Computed values

LAK on r2SCAN geometries run on Ga-Zn-O in the amorphous phase (Ga:Zn at. ratio 1:5), Zn atom (bonded to 4 O at 1.93 to 2.15 Å), quenched structure 5, no defects (remark: such values missed their lab check; a learned potential made the glass) finished: quadrupole coupling C_Q of ⁶⁷Zn = 25.2 MHz
transition-state theory on HSE06-D3(BJ)//r2SCAN+rVV10 run on amorphous SiO2 with 4.1 × 10¹⁴ OH groups/cm², reaction O-H* + O-Ge(OH)3* → (O)2Ge(OH)2* + H2O (condensation; following O-H* + GeCl4 → O-GeCl3* + HCl and then O-GeCl3* + H2O → O-GeCl2(OH)* + HCl and then O-GeCl2(OH)* + H2O → O-GeCl(OH)2* + HCl and then O-GeCl(OH)2* + H2O → O-Ge(OH)3* + HCl; the grafted Ge is bonded to one O of the surface), A_cell = 1.45 nm² (remark: not checked against measurements; one patch of a glass that a learned potential made) finished: log10 of the rate constant of crossing the barrier in s⁻¹ (100 °C) = 3.3, log10 of the rate constant of crossing the barrier in s⁻¹ (200 °C) = 5.1, log10 of the rate constant of crossing the barrier in s⁻¹ (300 °C) = 6.2, log10 of the rate constant of crossing the barrier in s⁻¹ (400 °C) = 7.0
HSE06 ΔSCF on r2SCAN+rVV10 geometries run on hydroxylated monoclinic HfO2(-111), with 2.3 terminal OH, 2.3 bridging OH and 2.3 H2O per nm², N atom (bonded to 2 H and C, and to Hf of the surface; donating an H bond to O) of intact adsorbed aniline, coverage 0.76 per nm² (remark: not checked against measurements) finished: core-level N 1s binding-energy shift (relative to N bonded to 2 H and C in gaseous aniline) = -0.20 eV
HSE06 run on alpha-aluminium oxide in R-3c, (Mg_Al–N_O) defect complex, charge 0, spin 1, about C1 symmetry, nucleus: Mg with 5 O at 1.90 to 2.13 Å and 1 N at 2.30 Å, part of the defect, 2.3 Å from the atom with the most spin (remark: the isotropic part lacks core polarization) finished: principal ²⁵Mg hyperfine value (smallest in size) = -0.31 MHz, principal ²⁵Mg hyperfine value (middle in size) = 1.47 MHz, principal ²⁵Mg hyperfine value (largest in size) = 1.49 MHz
PBEsol ΔSCF on r2SCAN+rVV10 geometries run on Ru(0001), with a quarter layer of O in hcp hollows (2×2), C atom (bonded to 3 H and C; C-C 1.53 Å) of intact adsorbed ZnEt2, coverage 0.57 per nm² (remark: its lab check passed, but had no case like this; at best metastable, as a reacted form is lower) finished: core-level C 1s binding energy (from the Fermi level, calibrated to one measured line) = 284.08 eV
r2SCAN+rVV10 run on wurtzite GaN with 8.33% In on the cation sublattice, (0001) thin film, in-plane biaxial strain -3%, one Ga44In4N48 quasirandom supercell, homogeneous ferroelectric switching along the path through the planar h-BN-like configuration (remark: not checked against measurements) finished: switching barrier = 687.8 meV per formula unit, energy of the reversed state relative to the start, with the dopants left in place = 0.0 meV per formula unit, spontaneous polarization (half the charge switched along c) = 144.6 μC/cm²
HSE06 run on boron nitride (BN) in F-43m, (Mg_B–Vac_B) defect complex, charge -1, spin 1/2, about C1 symmetry, nucleus: B with 4 N at 1.50 to 1.58 Å, 1.53 Å from the atom with the most spin (remark: the ground state is unsure) finished: quadrupole coupling eQVzz/h of ¹¹B = -0.65 MHz, field-gradient asymmetry η = 0.21, net spin on the atom (in its Voronoi cell) = -0.007 electrons, net s spin on the atom (in its PAW sphere) = -0.004 electrons, net p spin on the atom (in its PAW sphere) = -0.012 electrons
r²SCAN run on monoclinic ZrO2 in P21/c, Ca on Zr's site next to Ge on Zr's site, charge -2 finished: Bader charge of O (mean over 2 atoms 3.1 Å from the defect's centre, the lower in value of 2 sorts there) = -1.35 e, Bader charge of O (one atom 3.1 Å from the defect's centre, the higher in value of 2 sorts there) = -1.29 e, Bader charge of O (one atom 3.2 Å from the defect's centre) = -1.30 e, Bader charge of O (mean over 2 atoms 3.4 Å from the defect's centre) = -1.31 e, Bader charge of O (mean over 2 atoms 3.9 Å from the defect's centre) = -1.35 e, Bader charge of O (one atom 4.3 Å from the defect's centre) = -1.36 e
r²SCAN run on In-Ga-Zn oxide (amorphous, 1:3:6 metal atomic ratio), O atom (bonded to 4 Zn; 3.19 Å from the defect) at interstitial H (charge +1; as a hydroxyl; nearest metals Ga at 2.4 Å, Zn at 2.6 Å, Zn at 2.6 Å, Ga at 2.8 Å and Zn at 3.1 Å) (remark: such values missed their lab check; a learned potential made the glass; the sign means little, as η is near 1) finished: quadrupole coupling C_Q of ¹⁷O = -1.82 MHz, field-gradient asymmetry η = 0.91
CCSD(T) with a fixed core hole on r2SCAN+rVV10 geometries run on gaseous dichlorosilane (SiH2Cl2), Si atom (bonded to 2 H and 2 Cl), isolated molecule finished: core-level Si 2p3/2 binding-energy shift (relative to Si bonded to 4 H in gaseous SiH4) = 1.68 eV